DFT results

formula, symmetry, lab value, method, density [g/cm³], energy above competing phases [meV/atom]
Nd2AlO3N, I4mm, "density = 7.05 g/cm³ (tetragonal, experimental, not X-ray)", r2SCAN, 7.27, 23